Calculated properties

Al3Ti [I4/mmm], interstitial Al, Al-Al dumbbell on Al's site, oriented about ⟨001⟩, D022 structure by RPBE + dilute-defect thermodynamics (remark: not checked against measurements) => effective (Arrhenius) formation energy at 300 °C (stoichiometric crystal) 2.13 eV, effective (Arrhenius) formation energy at 300 °C (0.2 at.% excess Al) 1.82 eV, effective (Arrhenius) formation energy at 300 °C (0.2 at.% excess Ti) 2.43 eV
Pt2Al3 [P-3m1], interstitial Pt, in an open site, not as a dumbbell, lowest such form found by RPBE + dilute-defect thermodynamics (remark: not checked against measurements) => effective (Arrhenius) formation energy at 300 °C (stoichiometric crystal) 1.37 eV, effective (Arrhenius) formation energy at 300 °C (0.2 at.% excess Al) 2.34 eV, effective (Arrhenius) formation energy at 300 °C (0.2 at.% excess Pt) 0.00 eV
Pd2Si [P-62m], Si on Pd's site, site of multiplicity 3 and symmetry m2m, lowest such form found by PBEsol + dilute-defect thermodynamics (remark: not checked against measurements; the crystal distorts easily, so it may depend on the cell) => effective (Arrhenius) formation energy at 300 °C (stoichiometric crystal) 2.10 eV, effective (Arrhenius) formation energy at 300 °C (0.2 at.% excess Pd) 3.87 eV, effective (Arrhenius) formation energy at 300 °C (0.2 at.% excess Si) 0.90 eV
RuSi [Pm-3m], point defect Si_Ru by RPBE + dilute-defect thermodynamics (remark: not checked against measurements) => effective (Arrhenius) formation energy at 300 °C (stoichiometric crystal) 2.77 eV, effective (Arrhenius) formation energy at 300 °C (0.2 at.% excess Ru) 4.10 eV, effective (Arrhenius) formation energy at 300 °C (0.2 at.% excess Si) 1.45 eV
Al₃Nb [I4/mmm], niobium antisite on the aluminum site paired with aluminum interstitial, lowest such form found, D022 structure by r2SCAN + dilute-defect thermodynamics (remark: not checked against measurements) => effective (Arrhenius) formation energy at 300 °C (stoichiometric crystal) 6.41 eV, effective (Arrhenius) formation energy at 300 °C (0.2 at.% excess Al) 8.28 eV, effective (Arrhenius) formation energy at 300 °C (0.2 at.% excess Nb) 5.02 eV
Mo₃Si [Pm-3n], point defect Mo_Si by PBEsol + dilute-defect thermodynamics (remark: not checked against measurements) => effective (Arrhenius) formation energy at 300 °C (stoichiometric crystal) 1.83 eV, effective (Arrhenius) formation energy at 300 °C (0.2 at.% excess Mo) 0.00 eV, effective (Arrhenius) formation energy at 300 °C (0.2 at.% excess Si) 3.65 eV
Mo5Si3 [I4/mcm], Mo on Si's site paired with interstitial Si, lowest such form found by PBEsol + dilute-defect thermodynamics (remark: not checked against measurements) => effective (Arrhenius) formation energy at 300 °C (stoichiometric crystal) 5.59 eV, effective (Arrhenius) formation energy at 300 °C (0.2 at.% excess Mo) 5.10 eV, effective (Arrhenius) formation energy at 300 °C (0.2 at.% excess Si) 6.11 eV
Re₂Al [I4/mmm], point defect V_Al by PBEsol + dilute-defect thermodynamics (remark: the same calculation in r2SCAN missed its lab check on diffusion in compounds) => effective (Arrhenius) formation energy at 300 °C (stoichiometric crystal) 2.97 eV, effective (Arrhenius) formation energy at 300 °C (0.2 at.% excess Al) 3.91 eV, effective (Arrhenius) formation energy at 300 °C (0.2 at.% excess Re) 2.03 eV
Al₈Mo₃ [C2/m], point defect Al_Mo, site of multiplicity 2 and symmetry 2/m, cell with β = 101° by RPBE + dilute-defect thermodynamics (remark: not checked against measurements) => effective (Arrhenius) formation energy at 300 °C (stoichiometric crystal) 2.88 eV, effective (Arrhenius) formation energy at 300 °C (0.2 at.% excess Al) 1.01 eV, effective (Arrhenius) formation energy at 300 °C (0.2 at.% excess Mo) 4.48 eV
Ru2Al3 [I4/mmm], Ru vacancy by r2SCAN + dilute-defect thermodynamics (remark: this method missed its lab check on diffusion in compounds; uses lower magnetic states in which it wasn't relaxed) => effective (Arrhenius) formation energy at 300 °C (stoichiometric crystal) 2.09 eV, effective (Arrhenius) formation energy at 300 °C (0.2 at.% excess Al) 0.98 eV, effective (Arrhenius) formation energy at 300 °C (0.2 at.% excess Ru) 3.20 eV
Al3Sc [Pm-3m], interstitial Al, Al-Al dumbbell on Al's site, oriented about ⟨100⟩ by PBEsol + dilute-defect thermodynamics (remark: not checked against measurements) => effective (Arrhenius) formation energy at 300 °C (stoichiometric crystal) 3.25 eV, effective (Arrhenius) formation energy at 300 °C (0.2 at.% excess Al) 2.82 eV, effective (Arrhenius) formation energy at 300 °C (0.2 at.% excess Sc) 3.66 eV
AuAl2 [Fm-3m], Al on Au's site by r2SCAN + dilute-defect thermodynamics (remark: not checked against measurements) => effective (Arrhenius) formation energy at 300 °C (stoichiometric crystal) 1.41 eV, effective (Arrhenius) formation energy at 300 °C (0.2 at.% excess Al) 0.00 eV, effective (Arrhenius) formation energy at 300 °C (0.2 at.% excess Au) 2.82 eV